DFT results

Task: estimate the GGA-PBE result for MgCd5S3Te3 (Pm) (+2.4% biaxial strain in the (001) plane).
Answer: longest Mg bond length in the first coordination shell 2.914 Å and (001) out-of-plane strain -1.819 %

Q: What does r2SCAN meta-GGA give for MgCo2O4 (Pmmn) (-2.4% biaxial strain in the (100) plane)?
A: The longest Mg bond length in the first coordination shell is 2.148 Å and the (100) out-of-plane strain is 1.267 %.

Task: estimate the GGA-PBEsol result for MgO5Zr2 (Cmcm).
Answer: longest Mg bond length in the first coordination shell 2.252 Å

Q: What does GGA-PBE give for CdMg3O8Zn4 (Pm) (-1.5% (001) biaxial strain)?
A: The longest Mg bond length in the first coordination shell is 2.034 Å and the (001) out-of-plane strain is 1.448 %.

Task: estimate the GGA-PBE result for MgSc6HfO12 (C2) (-1.5% biaxial strain in the (001) plane).
Answer: longest Mg bond length in the first coordination shell 2.394 Å and (001) out-of-plane strain 2.085 %

Q: What does GGA-PBE give for Mg3O5Zn2 (C2/m) (+0.8% (001) biaxial strain)?
A: The longest Mg bond length in the first coordination shell is 2.154 Å and the (001) out-of-plane strain is -0.605 %.

Q: What does GGA-PBEsol give for forsterite (Mg2SiO4) (Pnma) (-3% uniaxial strain along [100])?
A: The longest Mg bond length in the first coordination shell is 2.202 Å and the average lateral strain is 0.671 %.

Task: estimate the r2SCAN meta-GGA result for CdMg4O6Zn (Pm) (-0.5% (001) biaxial strain).
Answer: longest Mg bond length in the first coordination shell 2.181 Å and (001) out-of-plane strain 0.285 %

Q: What does r2SCAN meta-GGA give for CdMg3O6Zn2 (Pm) (uniaxial strain ε = -0.8% along [010])?
A: The longest Mg bond length in the first coordination shell is 2.002 Å and the average lateral strain is 0.280 %.

Task: estimate the GGA-PBEsol result for CdMg2O4Zn (C2/m) (+1% (100) biaxial strain).
Answer: longest Mg bond length in the first coordination shell 2.223 Å and (100) out-of-plane strain -0.760 %

Task: estimate the GGA-PBEsol result for MgO6Si2Zn (Cm) (+1.5% (100) biaxial strain).
Answer: longest Mg bond length in the first coordination shell 2.228 Å and (100) out-of-plane strain -2.045 %

Q: What does r2SCAN meta-GGA give for CuMg2 (Fddd) (uniaxial strain ε = -1% along [010])?
A: The longest Mg bond length in the first coordination shell is 3.390 Å and the average lateral strain is 0.252 %.

Task: estimate the GGA-PBE result for MgO6Zn5 (Cm) (uniaxial strain ε = -1.2% along [100]).
Answer: longest Mg bond length in the first coordination shell 1.995 Å and average lateral strain 0.412 %

Task: estimate the GGA-PBEsol result for Mg6S4SnTe3 (Immm) (+0.5% (001) biaxial strain).
Answer: longest Mg bond length in the first coordination shell 2.968 Å and (001) out-of-plane strain -0.290 %

Q: What does r2SCAN meta-GGA give for CdMgO3Zn (Cm) (+1% (001) biaxial strain)?
A: The longest Mg bond length in the first coordination shell is 2.028 Å and the (001) out-of-plane strain is -1.205 %.

Q: What does GGA-PBE give for CdMgO6Zn4 (Cm) (uniaxial strain ε = -0.8% along [010])?
A: The longest Mg bond length in the first coordination shell is 2.010 Å and the average lateral strain is 0.271 %.

Q: What does r2SCAN meta-GGA give for AgGaMg2Se4 (Pmn2_1) (+1.2% (010) biaxial strain)?
A: The longest Mg bond length in the first coordination shell is 2.593 Å and the (010) out-of-plane strain is -1.282 %.

Task: estimate the GGA-PBEsol result for Mg3Mn4O7 (Immm).
Answer: longest Mg bond length in the first coordination shell 2.173 Å

Task: estimate the GGA-PBE result for HfMgO8Ta2 (C2) (uniaxial strain ε = -0.5% along [001]).
Answer: longest Mg bond length in the first coordination shell 2.261 Å and average lateral strain 0.172 %

Q: What does GGA-PBEsol give for MgO8Zn7 (Cm) (uniaxial strain ε = +2% along [100])?
A: The longest Mg bond length in the first coordination shell is 1.985 Å and the average lateral strain is -0.684 %.

Task: estimate the GGA-PBEsol result for magnesium diselenite (C2/c) (uniaxial strain ε = +2.4% along [001]).
Answer: longest Mg bond length in the first coordination shell 2.119 Å and average lateral strain -0.460 %

Q: What does GGA-PBEsol give for magnesium chromate (Cmcm)?
A: The longest Mg bond length in the first coordination shell is 2.099 Å.

Task: estimate the r2SCAN meta-GGA result for Mg4O8SnZr (P2/m) (+1.5% (001) biaxial strain).
Answer: longest Mg bond length in the first coordination shell 2.322 Å and (001) out-of-plane strain -0.986 %

Q: What does r²SCAN+D3(BJ) give for MgO2Sn (Imma) (uniaxial strain ε = -3.6% along [010])?
A: The longest Mg bond length in the first coordination shell is 1.967 Å and the average lateral strain is 1.468 %.

Q: What does GGA-PBEsol give for CdMgO6W2 (Pmn2_1)?
A: The longest Mg bond length in the first coordination shell is 2.434 Å.

Task: estimate the GGA-PBEsol result for Mg4Se3Te (Cm) (+1.5% biaxial strain in the (001) plane).
Answer: longest Mg bond length in the first coordination shell 2.767 Å and (001) out-of-plane strain -1.736 %

Task: estimate the GGA-PBE result for MgRu6As2P2 (Amm2) (+1% biaxial strain in the (001) plane).
Answer: longest Mg bond length in the first coordination shell 3.014 Å and (001) out-of-plane strain -0.943 %

Task: estimate the DFT-LDA result for F4MgZn (Cmmm).
Answer: longest Mg bond length in the first coordination shell 1.975 Å

Q: What does GGA-PBEsol give for Mg2Zn2STe3 (Pm) (-0.8% biaxial strain in the (001) plane)?
A: The longest Mg bond length in the first coordination shell is 2.748 Å and the (001) out-of-plane strain is 0.540 %.

Q: What does GGA-PBEsol give for MgTe8Zn7 (Pm) (uniaxial strain ε = +0.8% along [100])?
A: The longest Mg bond length in the first coordination shell is 2.765 Å and the average lateral strain is -0.229 %.

Q: What does GGA-PBE give for Ca3F8Mg (Cmmm) (-3% (010) biaxial strain)?
A: The longest Mg bond length in the first coordination shell is 2.249 Å and the (010) out-of-plane strain is 1.526 %.

Task: estimate the GGA-PBEsol result for Mg3ZnO4 (Cmmm) (+2.4% biaxial strain in the (001) plane).
Answer: longest Mg bond length in the first coordination shell 2.163 Å and (001) out-of-plane strain -1.161 %